DFT results

crystal; system; theory; remark; adsorption energy E_ads (negative = exothermic) [eV]
hexafluorobutadiene adsorbed on α-cristobalite SiO2(101) with 4.9 single silanols per nm²; not dissociated, surface concentration 0.61E14 cm-2; RPBE-D3//r2SCAN+rVV10; the same calculation in r2SCAN+rVV10 missed its lab check; -0.34
EtSH adsorbed on hydroxylated monoclinic HfO2(-111), with 2.3 terminal OH, 2.3 bridging OH and 2.3 H2O per nm²; not dissociated, surface concentration 0.76E14 cm-2; RPA+rSE@PBEsol//r2SCAN+rVV10; not checked against measurements; -0.96
WOCl4 on Si(111) terminated by one H atom per surface Si atom; not dissociated, surface concentration 0.87E14 cm-2; r2SCAN+rVV10; "not checked against measurements; the gap nearly closes, so it's sensitive to the cell and method"; -0.44
CH3Cl adsorbed on hydroxylated α-Al2O3(0001), with 15.3 bridging OH per nm²; coverage 0.73 per nm², intact; r2SCAN+rVV10; not checked against measurements; -0.39